DFT results

anorpiment (As$_2$S$_3$), As-on-S antisite defect, site 2i at 0.5 0.12 0.76 by HSE06 -> (0/+) level relative to the valence band maximum 0.79 eV, donor ionization energy (0/+) 1.84 eV, acceptor ionization energy (-/0) 1.51 eV, (-/0) level's depth below the conduction band minimum 1.13 eV
magnesium chromium oxide (MgCrO$_4$) in C2/m, (001) face, terminated by 2 O, with Mg beneath, from the bulk band edges by HSE06 -> E$_{vac}$ − E$_{CBM}$ 4.7 eV